Simulation summary

Calculations on Mo(CH3C(O)CHC(CH2)O)(acac) adsorbed on Mo(111) (acac: acetylacetonate) with RPBE//rev-vdW-DF2 (remark: the same calculation in rev-vdW-DF2 missed its lab check) yield an E_form using solid Mo and CH4, H2O and H2 gases as references of 10.28 eV.